Computed values

compound & space group & system & method & remark & result \\
\hline
amorphous In-Ga-Zn-O (In:Ga:Zn = 1:3:6) & - & random O atom, defectless & LAK with a full core hole on r²SCAN geometries & such values missed their lab check; a learned potential made the glass & E$_{centroid}$ (O K-edge XAS, 528–548 eV, 1 eV broadening, calibrated to expt. ZnO peak, avg. of the 7 sites bonded to 1 In + 1 Ga + 2 Zn) 538.53 eV; normalized first moment of the O K-edge XAS (528 to 548 eV, 1 eV broadening, aligned to the measured ZnO peak), averaged across the 3 sites with bonds to 1 In and 2 Zn 538.21 eV; normalized first moment of the O K-edge XAS (528 to 548 eV, 1 eV broadening, aligned to the measured ZnO peak), averaged across the 6 sites with bonds to 1 In and 3 Zn 538.58 eV; O K-edge XAS centroid (528–548 eV, 1 eV broadening, calibrated to the measured ZnO peak, averaged over the 3 O sites bonded to 4 Zn) 538.54 eV \\
gas-phase dissociative ionization e⁻ + P(NH2)(OtBu)2 → P(OtBu)2 + NH2⁺ + 2 e⁻ & - & - & B2GP-PLYP-D3(BJ)//ωB97X-D3(BJ) & not checked against measurements & thermodynamic threshold (T = 0 K) 14.59 eV \\
amorphous oxide of In and Ga in the atomic ratio 1:5 & - & In atom (bonded to 5 O and 1 H; to 6 O without the defect; 1.86 Å from the defect) at an O vacancy holding one H (charge -1; as H on metal; the missing O was bonded to 1 In and 2 Ga; nearest metals Ga at 1.3 Å, Ga at 2.0 Å, In at 2.2 Å, Ga at 3.5 Å and Ga at 3.6 Å) & HSE06 on r²SCAN geometries & such values missed their lab check, which had only other elements; a learned potential made the glass; metals trap two of the electrons, and in HSE06 such forms are almost never as stable as charge +1 & ¹¹⁵In C_Q 260 MHz \\
interstitial O at the Σ5 (310)[001] symmetric tilt grain boundary in bcc Mo & - & 0.31 nm² of boundary per O atom, tensile test along the boundary normal at T = 0 K, in-plane lattice constants held fixed, 52-site bicrystal, shortest in-plane dimension 5.2 Å, boundary separation 13 Å & r2SCAN meta-GGA & not checked against measurements & last normal stress before it first gives way 20.8 GPa \\
amorphous Al$_{2}$O$_{3}$/amorphous InGa$_{3}$Zn$_{2}$O$_{8}$ heterostructure & - & O atom (bonded to 2 Al at 1.73 to 1.75 Å with an angle of 98°; 1.6 Å from the defect's centre; 2.7 Å into the amorphous Al2O3 from the interface) at an O vacancy (charge +2; 1.2 Å into the amorphous Al2O3 from the interface) in a stack & HSE06 ΔSCF & atoms' shifts narrowly missed their lab check; one small model of the interface; includes a wider rearrangement of the stack; atoms move off their sites & ΔBE(O 1s) vs. the interior mean of defect-free amorphous Al$_{2}$O$_{3}$ -0.75 eV \\
gaseous SiMe3(NHSiMe3) & - & name: hexamethyldisilazane (HMDS) & binary-encounter-Bethe (BEB) theory on G0W0 levels//ωB97X-D3(BJ) & this method missed its lab check & maximum total ionisation cross section by electron impact 28.8 Å² \\
atomic H adsorbed on Al-terminated RuAl(100) precovered with 1.9 dmbd per nm² & - & 1.61 nm² cell, dmbd: 2,3-dimethylbutadiene & RPBE//rev-vdW-DF2 & the same calculation in rev-vdW-DF2 missed its lab check on clean surfaces & ΔE$_{f}$ (vs. H$_{2}$(g)) -0.12 eV \\
ordered Sc$_{0.125}$Al$_{0.875}$N & Cm & B atom occupying a N lattice site ($\mathrm{B_{N}}$), chemically ordered alloy, 2a site, 4 Al neighbors, mean bond length 1.94 Å & HSE06 hybrid DFT & - & d$_{min}$(B–N), q = +6 1.45 Å; Δr(B) from the lattice site, q = +6 2.30 Å; d$_{min}$(B–N), q = +5 1.46 Å; Δr(B) from the lattice site, q = +5 2.27 Å; Δr(B) from the lattice site, q = +4 2.21 Å \\
Sn on the Al site at the CSL interface between Al-terminated θ-CuAl$_{2}$(001) and TiN(001) & - & 0.72 nm² of interface per solute atom, surface cell ratio 1:4, relative rotation 0°, residual TiN strain 0.3% / 0.3% & r2SCAN meta-GGA & this method missed its lab check; an idealized interface, with no sites tried inside the TiN & Δ(2γ_int) per solute atom in the Rice-Wang model, solute on the CuAl$_{2}$ fracture surface (negative = embrittling) -1.01 eV; ΔW$_{sep}$/A, solute on the CuAl$_{2}$ fracture surface -0.22 J/m2 \\
unsupported (001) nanosheet comprising 2 cationic layers of t-ZrO$_{2}$ (P42/nmc) & - & indexing cell 3.6 Å × 3.6 Å × 5.2 Å, H$_{2}$O uptake of 2 per 26 Å² per side & r²SCAN+rVV10 & not checked against measurements; it may have no barrier to the lower form; only metastable & energy with respect to the bulk monoclinic (P21/c) phase and isolated H$_{2}$O at 0 K 50.1 meV per cation; relative energy (vs. this slab's lowest-energy structure found) 142 meV per cation \\
α-GaN & - & Sc–N complex ($\mathrm{Sc_{Ga}}$–$\mathrm{N_{i}}$), total magnetization (μB): 1 for q = +2, 2 for q = +1 & r2SCAN meta-GGA & one charge would lose its carrier to a band; such values missed their lab check & accepting-mode phonon energy ħΩ for charge state +2, along the +2/+1 configuration coordinate 38 meV; relaxation energy in charge state +1, from the equilibrium geometry of charge state +2 1.45 eV; mean number of phonons emitted (Huang–Rhys factor) on relaxing in charge state +1 from the charge +2 geometry 25; accepting-mode phonon energy ħΩ for charge state +1, along the +2/+1 configuration coordinate 57 meV \\
Mo/o-HfO$_{2}$/Mo stack in short circuit ((001)-oriented Pca2_1 film, (110)-oriented metal) & - & 8 cation planes thick, bcc Mo strained to fit the film, abrupt single-domain model, polarization counted from cubic fluorite, with 1/2 O added and 1/2 H added for each outermost cation at its top interface, polarized away from the top interface, at the interface that the polarization points away from & r²SCAN+rVV10 & not checked against measurements & areal density of H(film)–Mo(electrode) contacts 7.6 per nm²; shortest H(film)–Mo(electrode) distance 1.81 Å; interatomic distance averaged over H(film)···Mo(electrode) contacts 1.92 Å; areal density of O(film)–Mo(electrode) contacts 26.7 per nm²; shortest O(film)–Mo(electrode) distance 2.03 Å; interatomic distance averaged over O(film)···Mo(electrode) contacts 2.16 Å \\
amorphous Ga-Zn oxide (Ga:Zn = 5:1) & - & Ga atom (bonded to 5 O; to 4 O without the defect; 3.50 Å from the defect) at an O vacancy holding two H (charge 0; as two H on metals; the missing O was bonded to 3 Ga; nearest metals Ga at 1.7 Å, Ga at 1.9 Å, Ga at 2.1 Å, Zn at 2.9 Å and Ga at 3.0 Å) & LAK on r²SCAN geometries & such values missed their lab check; a learned potential made the glass & NQCC C_Q for Ga-71 18.7 MHz \\
α-Al$_{2}$O$_{3}$ & - & Cr atom occupying an Al lattice site ($\mathrm{Cr_{Al}}$), charge +1, spin 1, about C1 symmetry, nucleus: Al with 6 O at 1.83 to 2.01 Å, 2.83 Å from the atom with the most spin, mean of 2 alike & HSE06 hybrid DFT & the isotropic part lacks core polarization & a$_{iso}$(²⁷Al) 4.54 MHz; axial part b of the aluminum-27 hyperfine interaction (A∥ = A$_{iso}$ + 2b) 0.99 MHz \\
titanium trialuminide (TiAl3) & No. 139 & Bi incorporated on the Al sublattice, lowest-energy inequivalent site, rich limits bounded by the elemental phases or spontaneous vacancy formation, competing compounds not considered & RPBE on r²SCAN geometries & not checked against measurements & dissolution energy of Bi from bulk Bi (Ti-rich) 0.86 eV; dissolution energy of Bi from bulk Bi (Al-rich) 1.38 eV \\
Si$_{3}$Ti$_{5}$ & P6$_{3}$/mcm & migration of the Be interstitial & r2SCAN meta-GGA & not checked against measurements & migration energy along [001] 1.41 eV; barrier to long-range 3D migration 2.55 eV; formation energy of the highest transition state for Be migration, referenced to bulk Be 2.25 eV \\
amorphous In-Ga-Zn oxide (In:Ga:Zn = 2:3:1) & - & O atom (bonded to 1 In and 2 Ga; to 2 In and 1 Ga without the defect; 3.68 Å from the defect) at interstitial H (charge +1; as a hydroxyl; nearest metals Ga at 2.4 Å, Ga at 2.5 Å, Ga at 2.9 Å, Ga at 2.9 Å and In at 3.4 Å) & HSE06 on r²SCAN geometries & such values missed their lab check; a learned potential made the glass & NQCC C_Q for ¹⁷O -4.56 MHz \\
the gas-phase dissociation Mn(NH2)(CO)3 → Mn(CO)3 + NH2 & - & - & PBE0-D3(BJ)//ωB97X-D3(BJ) & not checked against measurements; the double hybrid and the other functionals disagree & energy required to break the bond at T = 0 K 3.04 eV \\
AlN & P6$_{3}$mc & decohesion at a (10-10) layer of tin atoms substituting for aluminum, wurtzite, 1.62 Sn atoms/nm² (1 per 4 primitive surface cells), charge-neutral supercell, cleaved across an interlayer spacing of 1.79 Å, both faces terminated by Al and N & r2SCAN meta-GGA & - & largest local moment μ$_{max}$ for a cleavage gap opened by 0.25 Å without relaxation 0.20 Bohr magnetons; largest local moment μ$_{max}$ for a cleavage gap opened by 0.45 Å without relaxation 0.23 Bohr magnetons; largest local moment μ$_{max}$ for a cleavage gap opened by 0.65 Å without relaxation 0.23 Bohr magnetons; largest local moment μ$_{max}$ for a cleavage gap opened by 0.9 Å without relaxation 0.22 Bohr magnetons; largest local moment μ$_{max}$ for a cleavage gap opened by 1.4 Å without relaxation 0.24 Bohr magnetons; largest local moment μ$_{max}$ for a cleavage gap opened by 2.2 Å without relaxation 0.24 Bohr magnetons \\
substitutional Si on an Hf site near the amorphous HfO$_{2}$/amorphous InGaZnO$_{4}$ interface & - & 2.6 Å into the a-HfO$_{2}$ from interface 1 & r2SCAN meta-GGA & one site in one model; a metastable level in HSE06; the same calculation in HSE06 missed its lab check & +1/0 CTL referenced to the VBM of amorphous InGaZnO$_{4}$ 0.41 eV \\
N dangling bond plus added F (two Si back-bonds) near the Si$_{3}$N$_{4}$/Al$_{0.25}$Ga$_{0.75}$N polar-face interfaces & - & Si$_{3}$N$_{4}$/Al$_{0.25}$Ga$_{0.75}$N interface #2 (N-polar, (000-1)), 4.6 Å on the amorphous Si$_{3}$N$_{4}$ side & HISS & one site in one model; shallow levels aren't counted; a lower structure may be missing; the passivant doesn't stay bonded at the defect; the defect moves or rebonds away from this site; a nearby site is lower; a lower state of another sort isn't counted; the carrier is trapped on other atoms nearby & lowest-energy charge state with the Fermi level at the Al$_{0.25}$Ga$_{0.75}$N valence band edge 1 e; lowest-energy charge state with the Fermi level at the Al$_{0.25}$Ga$_{0.75}$N CBM -2 e \\
isolated Ni adatom on clean wurtzite ZnO(10-10) & - & - & transition-state theory on r²SCAN+rVV10 & this method missed its lab check on barriers; the adatom is metastable, as it's lower once it enters or rearranges the surface & per-path rate constant for hopping in the lowest-barrier direction at 25 °C 2.1e+07 s⁻¹; per-path rate constant for hopping in the lowest-barrier direction at 100 °C 2.4e+08 s⁻¹; per-path rate constant for hopping in the lowest-barrier direction at 250 °C 4e+09 s⁻¹; per-path rate constant for hopping in the lowest-barrier direction at 400 °C 1.9e+10 s⁻¹ \\
amorphous SiO2 with 4.1 OH per nm² & - & band of the Si-O stretch of O bonded to Hf and Si (mixed with the Si-O stretch of OH bonded to Si; the higher in wavenumber of 2 such; one mode per cell) at the reacting site after the step O-H* + (O)2Hf(C5H5)(NMe2)* → (O)3Hf(C5H5)* + HNMe2 (earlier: HfCp(NMe2)3 binds at O-H and loses NMe2 as HNMe2, then the grafted group loses NMe2 as HNMe2 to another O-H), 1.5 nm² cell & DFT (PBEsol) & one small patch, and a learned potential made the glass; the product may have lower forms & average interatomic distance in the bonds that stretch 1.626 Å \\
interstitial F in amorphous In-Ga-Zn oxide (In:Ga:Zn = 2:2:1) & - & at a site where it rests at charge -1 as a fluoride ion, with F bonded to In at 2.18 Å, In at 2.32 Å, Fermi level at the conduction band minimum, against ½F2 & DD-PBE0 & a learned potential made the glass; not checked against measurements; one site in one model & E$_{form}$, charge state -1 -3.75 eV \\
A-La$_{2}$O$_{3}$ & - & Ge atom occupying a La lattice site ($\mathrm{Ge_{La}}$), μ$_{tot}$(q = 0) = 1 μB, μ$_{tot}$(q = -1) = 0 μB, q = 0 in a metastable atomic configuration & DD-r²SCAN & one charge is never the lowest (negative U); the host also self-traps holes; such values missed their lab check & emission bandwidth at 0 K for hole capture by a center of charge -1 0.51 eV \\
CHf & Fm-3m & Re diffusion by exchange with a vacancy, substitutional on the Hf site, paired with V_Hf & PBEsol on r²SCAN geometries & not checked against measurements; a lower path may be missing; activation energies built on it missed their lab check & barrier to long-range 3D migration 5.31 eV; highest saddle-point energy for solute jumps, relative to the most stable solute–vacancy pair 5.19 eV \\
amorphous In-Ga-Zn-O (In:Ga:Zn = 1:2:1) & - & O atom (bonded to 3 Ga; 2.24 Å from the defect) at interstitial H (charge -1; as a hydroxyl; nearest metals Ga at 2.5 Å, In at 2.7 Å, In at 3.0 Å, Ga at 3.1 Å and Zn at 3.1 Å) & r2SCAN meta-GGA & not checked against measurements; a learned potential made the glass; it may ionize in a larger cell; metals trap two of the electrons, and in HSE06 such forms are almost never as stable as charge +1; without the cell's charged background, about 0.2 eV higher per unit of positive charge; with the core hole its sign may differ & initial-state ΔBE(O 1s) vs. the O mean in the defect-free film 0.29 eV; initial-state O 1s core-level binding energy shift relative to the same atom in the defect-free structure 0.20 eV \\
(10-14) CoCl$_{2}$ & - & reaction Co(N2H4)2* + 2 Cl* → Co vacancy + CoCl2(N2H4)2(g) at a top Co atom (originally bonded to 5 Cl), surface unit cell of 1.49 nm² & rev-vdW-DF2//r²SCAN+rVV10 & not checked against measurements; another spin state is close in energy; its electronic state is in doubt & E$_{des}$ of the etch product 2.49 eV \\
amorphous oxide of In and Zn in the atomic ratio 2:1 & - & In atom (bonded to 6 O; 2.62 Å from the defect) at an O vacancy (charge +2; the missing O was bonded to 4 In; nearest metals In at 2.1 Å, In at 2.3 Å, In at 2.5 Å, In at 2.6 Å and In at 3.3 Å) & LAK on r²SCAN geometries & such values missed their lab check, which had only other elements; a learned potential made the glass & ¹¹⁵In C_Q -211 MHz \\
intermediate in the aqueous cleavage of the Si-O bond of Si(OH)2-O in the ring Si(OH)2O(SiH2O)3 (a cluster model of SiO2) by OH⁻ with N(CH3)4⁺ & - & 3 further explicit waters, etchant at 1 mol/L, its parts already together, associative path; at this point: adduct & B3LYP-D4/C-PCM & - & Si(central)–O(leaving) bond length 1.679 Å \\
Si(111), with one H on each top Si atom & - & ordered monolayer of the alkene C13H24 (Si-H* + R-CH=CH2 → Si-CH2CH2R*, R = undec-10-enyl), 3.91 molecules per nm², 2 per cell & rev-vdW-DF2 & this kind of calculation missed its lab check & film thickness from the topmost atom of the uncoated substrate to the topmost atom of the monolayer, ignoring hydrogen 12.4 Å \\
amorphous-phase InGaZnO$_{4}$ & - & In atom (bonded to 5 O; 3.81 Å from the defect) at an O vacancy with one H 2.6 Å away (charge -1; as H on metal; the missing O was bonded to 1 In, 1 Ga and 1 Zn; the metals nearest to the vacant site are In at 1.5 Å, Ga at 1.6 Å, Ga at 2.6 Å, Ga at 3.5 Å and Ga at 3.6 Å) & r2SCAN meta-GGA & such values missed their lab check, which had only other elements; a learned potential made the glass; the structure isn't a minimum in HSE06; metals trap two of the electrons, and in HSE06 such forms are almost never as stable as charge +1 & ¹¹⁵In C_Q 272 MHz; quadrupolar asymmetry parameter η$_{Q}$ 0.41 \\